compound & theory & remark & surface stress change Δτ [N/m] \\
\hline
bromine on the (111) silicon face of zinc-blende SiC with −2.4% applied strain & DFT-PBEsol & counted from the hydrogen-terminated face & -11.3 \\
Si(111) with coverages θ_H = 2/3 and θ_Sb = 1/3 at strain ε = −1% & LDA & counted from the hydrogen-terminated face & -0.465 \\
diamond (111) with mixed Cl/F/H termination (1/3 ML each) under +2% strain & DFT-PBEsol & counted from the hydrogen-terminated face & -2.97 \\
(2/3 CH3 + 1/3 SiH3)/Si(111) (ε = +0.5%) & DFT-PBEsol & counted from the hydrogen-terminated face & -0.440 \\